HSE06 gives CsKVF2Br4 in I-4m2 a formation energy of -2.1 eV per atom.

GGA-PBEsol gives Al1 Hf1 Pt6 in Amm2, no. 38 a volume of 15 Å³ per atom.

PBEsol+DMFT gives CrB-type niobium monoboride in Cmcm, no. 63 (+2.25% equibiaxial strain in (001), other strain components zero) a theoretical band gap of 0.0 eV. Experimentally, unstrained NbB (B_f, Cmcm) has a band gap of 0 eV (a metal, no gap).

PET-OMat-S (machine-learned potential) predicts that Ni3 Ti5 in Im-3m, no. 229 (remark: without LO-TO splitting) has a highest zone-center phonon frequency of 254 cm⁻¹.

LDA gives Ag5 Al4 Mg1 in P4/mmm, no. 123 (remark: doubtful: it relaxed to a cell whose proportions differ from the given one's by over 8%) a volume of 16 Å³ per atom.

HSE06 gives Ag4 F3 H1 in Pm-3m, no. 221 a volume of 15 Å³ per atom.

GGA-PBEsol predicts that Mn1 O6 Y2 Zn1 in C2/m, no. 12 (↑↓↑↓ spin stacking of (110) planes) has a volume of 11 Å³ per atom.

GGA-PBEsol gives Ba2CdAs2 in Ibam a formation energy of -0.9 eV per atom.